First-principles data

| compound | space group | theory | remark | energy of mixing from ZrNi4Ga and ZrCu4Ga in the F-43m structure [meV/atom] |
|---|---|---|---|---|
| rhombohedral GaNi₃CuZr | R3m, no. 160 | PBEsol | doubtful: the cell and its end members may not have kept one structure | -7.528 |